First-principles data

- the reaction Ru(C2H5)Cp(CO)2* → Ru(C2H5)(CO)2* + (Cp)* on Ru(10-15) precovered with 11.8 H per nm², 1.69 nm² cell: optB88-vdW//rev-vdW-DF2 (remark: the same calculation in rev-vdW-DF2 missed its lab check on clean surfaces' barriers; the barrier may be too high, as the path starts above the reactants' lowest state; DFT didn't follow the whole path; it binds differently on the clean surface; the clean surface's value is doubtful) transition-state energy relative to that on the clean surface, both referenced to the gas phase 1.93 eV